At the r²SCAN level, fluorine incorporated interstitially at the coincidence phase boundary between (111)-oriented CoSi₂ and (111)-oriented cubic (3C) SiC with each terminated by Si (one solute atom per 1.10 nm², matched at 9:13 surface cells, rotated by 13.9°, SiC strained by 1.5% and 1.5%) (remark: not checked against measurements; an idealized interface, with no sites tried inside the SiC) shows a free-surface segregation energy from its most stable form, which pushes one Co off its site into an interstice, in bulk CoSi2 (negative if bound) (solute on the CoSi2 fracture surface) of -3.15 eV.
According to HSE06 on r²SCAN geometries, an O atom (bonded to 4 In; 2.82 Å from the defect) at an O vacancy with one H 2.8 Å away (charge -1; as H on metal; the missing O was bonded to 4 In; the metals nearest to the vacant site are In at 1.8 Å, In at 2.1 Å, In at 2.1 Å, In at 2.6 Å and In at 3.7 Å) in am-In₂O₃ (remark: such values missed their lab check; a learned potential made the glass; it may ionize in a larger cell; metals trap two of the electrons, and in HSE06 such forms are almost never as stable as charge +1) has a ¹⁷O C_Q of 2.01 MHz.
According to rev-vdW-DF2, AlH(Me-amd) adsorbed on Al-terminated NiAl(100) (Me-amd: N,N'-dimethylacetamidinate) has a work function change upon adsorption at one adsorbate per 1.0 nm² of -0.33 eV and a wavenumber of the stiffest harmonic adsorbate mode of 3001 cm-1.
According to HISS, Sb on Ga's site in β-Ga2O3 (space group C2/m) (on the Ga site with 6 O neighbours at a mean 2.00 Å, net spin 1 μB at charge +1 and 0 μB at charge 0) (remark: one charge is never the lowest (negative U); the host also self-traps holes; such values missed their lab check) has a FWHM at 0 K of the luminescence from hole capture by a centre of charge 0 of 0.59 eV.
At the HSE06 at r²SCAN's lattice level, the Si-vacancy pair (SiGa–VGa) in GaN (charge -2, C1 symmetry, local vibrational mode: the 3rd highest of 6 found about its light atoms, mainly a stretch of N-Si) (remark: the defect has a further local mode, which wasn't calculated; may lie within the host's longitudinal optical band) shows a vibrational frequency in the harmonic approximation of 762 cm-1.
According to RPBE//rev-vdW-DF2, the reaction HCOOH* → HCO* + OH* on Ru(0001) precovered with 1.3 (Cp) per nm² (1.59 nm² cell) (remark: any barrier to entering the layer is left out) has an energy of the activated complex relative to the reactant in the gas phase of 0.44 eV.
According to HSE, C_i near the interface of nitrided SiO₂ with polar-face 4H-SiC (5.9 Å into the 4H-SiC from interface 1, the Si face, (0001), of 4H-SiC against nitrided SiO2, bonded to 1 C + 2 Si at charge +2, bonded to 1 C + 3 Si at charge -2) (remark: one site in one model; this method missed its lab check) has a trap energy E_T − E_V for the +1/0 transition, with respect to the a-SiO₂ valence band of 4.12 eV and a trap level (+1/0) below E_C of a-SiO₂ of 3.35 eV.
According to r²SCAN+rVV10, HfO₂ (polar orthorhombic Pca2₁) doped with In on 6.25% of the cation sublattice and charge-balanced by vacancies on 1.56% of O sites ((001) film at 0% biaxial strain, one quasi-random Hf30In2O63 cell, uniform polarization reversal with oxygen crossing the cation planes, through Pbcm) (remark: not checked against measurements) has a polarization reversal barrier of 181.1 meV per formula unit, an end-point energy difference of the switching path (final minus initial) at fixed dopant arrangement of 11.8 meV per formula unit and a spontaneous polarisation along c, taken as half the switched charge of 68.3 μC/cm2.